Computed values

At the LAK on r2SCAN geometries level, a Zn atom (bonded to 4 O; to 5 O without the defect; 2.48 Å from the defect) at an O vacancy (charge +2; the missing O was bonded to 2 In and 2 Zn; nearest metals Zn at 2.5 Å, Zn at 2.5 Å, In at 2.5 Å, In at 3.0 Å and Zn at 3.1 Å) in amorphous oxide with a metal composition of In:Ga:Zn = 2:1:3 (remark: such values missed their lab check; a learned potential made the glass) shows a ⁶⁷Zn quadrupole coupling constant (C_Q) of 27.7 MHz.

According to PBEsol ΔSCF on r2SCAN geometries, a Ta atom (bonded to 6 N at 2.18 to 2.34 Å and 2 Ta at 2.77 to 2.82 Å; 2.3 Å into the electrode from the electrode's outer plane) in a stack of amorphous Al2O3 between TaN(001) electrodes with 4.8 more O per nm² (remark: atoms' shifts narrowly missed their lab check; one small model of the interface; the stack has a lower, rebuilt form) has a ΔBE (Ta 4f, Fermi-referenced solid minus vacuum-referenced TaF5 gas) of -11.60 eV, a Ta 4f core-level shift relative to the mean binding energy inside the electrode of -0.32 eV, an initial-state Ta 4f CLS (vs. electrode interior average) of -0.35 eV and a final-state (screening) contribution to the Ta 4f binding-energy shift, referenced to the electrode-interior average of 0.03 eV.

According to rev-vdW-DF2, Co(CH3N(CH2)CH2CH2N(CH3)CH3)Cl2* → CoCl2* + CH3N(CH2)CH2CH2N(CH3)CH3* on the Al/Co-terminated CoAl(110) surface (remark: this method puts whole depositions too far uphill) has an energy of reaction with all species adsorbed separately of -0.09 eV.

According to r2SCAN+rVV10, tetragonal P42/nmc Hf0.5Zr0.5O2 with Ga substituting 12.5% of the cation sites and charge-compensating vacancies on 3.12% of the O sites (clamped to the polar phase's (111) plane at 0% biaxial strain, in its own lowest orientation, one quasi-random Hf14Zr14Ga4O62 cell) (remark: the tetragonal cell is distorted, and is tetragonal only on average) has a density of 7.911 g/cm^3 and an effective IR-active phonon frequency of 254 cm^-1.

According to rev-vdW-DF2, MoCl4 adsorbed on Si-terminated Mo5Si3(110) (remark: this method missed its lab check; a bond is so stretched that an adsorbate may be little more than its pieces; some starts fell apart, so it may be short-lived) has an energy of adsorption (negative = exothermic) of -3.63 eV and a formation energy with Mo(s), HCl(g) and H2(g) as reference states of -4.10 eV.

According to rev-vdW-DF2, MoCl3* → MoCl2* + Cl* on the Mo/N-terminated β-Mo2N(001) surface (remark: this method puts whole depositions too far uphill) has an energy of reaction with all species adsorbed separately of -0.37 eV.

At the optB88-vdW on rev-vdW-DF2 geometries level, an ordered monolayer of the aminosilane C15H35NOSi (O-H* + R-SiMe2(NMe2) → O-SiMe2R* + HNMe2, R = 11-hydroxyundecyl) on hydroxylated (0001) surface of α-quartz SiO2 (geminal silanols, 9.7 OH/nm²) (3.25 molecules per nm², 2 per cell) (remark: this kind of calculation missed its lab check; such changes were mostly too negative) shows a work function change upon coating (vacuum level shift, no band bending) of -0.93 eV.

At the PBE0-D3(BJ) on r2SCAN+rVV10 geometries level, the reaction B-N + HF → B-F + H-N of one molecule with one B-N bond in Si28B24N54C8H10 model of amorphous SiBCN with 8 at.% hydrogen (at one 1.45 Å bond picked for a low transition state and for a low product, with the attacked B bonded to 3 N, and the leaving N to 1 H and 2 B at angles of 104° and 118° to the bond) (remark: the glass is a bond-switching model; this glass's gap and easiest reactions may be those of defects; the highest of 2 saddles; the attacked bond doesn't fully break) shows a calculated E_g (Γ point, TS) of 4.10 eV.

According to HISS, an O vacancy in amorphous InGaZnO4 (cooled at 3 K/ps) (168-atom sample no. 6) (remark: a learned potential made the glass; not checked against measurements) has a long-range migration enthalpy E_m from the ground-state site, q = +2 of 1.73 eV.

According to r²SCAN, the Σ5 (210)[001] symmetric tilt CSL boundary in L1₂ Al3Sc with Sc substituted by Cl (substituting on the most open Sc site, one solute atom per 1.12 nm²) (remark: not checked against measurements; the solute relaxes over 1 Å off that site) has a segregation energy E_seg (zero: solute substituting in bulk Al3Sc, negative: bound) of -1.32 eV.

According to r2SCAN+rVV10, the reaction Si-CH3 + HCl → Si-Cl + CH4 of one molecule with one Si-CH3 bond in methylated silica glass (SiCOH) with three Si atoms per methyl group (simulation cell Si30C10O55H30) (at one 1.84 Å bond picked as typical, with the attacked Si bonded to 3 O and 1 C, and the leaving C to 3 H and 1 Si at angles of 107°, 113° and 114° to the bond) (remark: barely checked against measurements; the glass is a bond-switching model; probably about 0.2 eV too low, to judge by coupled cluster on molecules) has a ΔE‡ (relative to the separated gas molecule and glass) of 1.68 eV and an activation energy relative to the molecule's lowest-energy state next to the bond of 2.08 eV.

According to r2SCAN+rVV10, the reaction Si-O + HF → Si-F + H-O of one molecule with one Si-O bond in non-crystalline Si2N2O (at one 1.62 Å bond picked for a low transition state, with the attacked Si bonded to 2 O and 2 N, and the leaving O to 2 Si at an angle of 94° to the bond, in the product) (remark: a learned potential made the glass; other bonds change too; the molecule splits at another bond first; the attacked bond doesn't fully break) has a Si···O separation of the attacked centre and the leaving atom of 1.74 angstrom, a separation between the Si under attack and the incoming molecule's F of 2.07 angstrom, a distance between the attacking molecule's fluorine and the transferring hydrogen of 2.11 angstrom and an interatomic distance between the departing O and the migrating H of 0.97 angstrom.

According to ωB97M-V//ωB97X-D3(BJ), the gas-phase addition RuO4 + SiH4 → RuO2(SiH3O)(OH) (remark: not checked against measurements) has a Δ‡H at 298 K (singlet PES, referenced to separated reactants) of 32.2 kJ mol⁻¹.

At the HSE06 on r2SCAN geometries level, an O atom (bonded to 3 In; 3.83 Å from the defect) at an O vacancy holding two H (charge 0; as two H on metals; the missing O was bonded to 3 In; nearest metals In at 1.7 Å, In at 2.3 Å, In at 2.3 Å, In at 3.1 Å and In at 3.6 Å) in amorphous In-Ga-Zn oxide (In:Ga:Zn = 10:1:1) (remark: such values missed their lab check; a learned potential made the glass) shows a ¹⁷O quadrupolar coupling constant C_Q of 4.68 MHz.

At the rev-vdW-DF2 level, Se substitutional at the Sn site of freestanding single-layer 1T-SnSe2 (remark: one charge is never the lowest in HSE06 (negative U); such values missed their lab check) shows a (0/+1) level relative to the valence band maximum of -0.76 eV, a donor ionization energy (0/+1) of 1.47 eV and a vacuum-referenced (+1/0) charge transition level of -6.93 eV.

According to ωB97M-V/C-PCM//B3LYP-D4, Sn(OH)3–OSn(OH)3 + H2O (aqueous Sn–O cleavage, SnO2 cluster model) (2 further explicit waters, in pure water, hydrolysis) (remark: this method missed its lab check; the change with temperature is unreliable; rough, as its top isn't a saddle; the metal has fewer neighbors than in many solids, so may react far more easily than its film; the metal may hold too few waters; ωB97M-V's barriers on metals are below measured ones; forms with a further bridge, which can be much lower, were left out) has a log10 of the Eyring rate constant per bond (s⁻¹) in pure water at 80 °C of 5.7 and a log10 of the Eyring rate constant per bond (s⁻¹) in pure water at 160 °C of 6.9.